DFT results

crystal  symmetry  method  electronic dielectric permittivity ε$_{el}$ (r2SCAN meta-GGA)
ZnBe2MoN4  I-4  r2SCAN  6.95
NaCs$_2$P$_7$  P1, #1  r2SCAN  3.81
BaZnS2  P3121  r2SCAN  4.79
ThOF2  P-3c1  r2SCAN  3.62